First-principles data

At the DFT-r2SCAN level, NbNiSi in P4/nmm shows a near-Fermi-level density of states (DOS, window half-width ≈ 0.4 eV) of 0.666 states/eV per atom.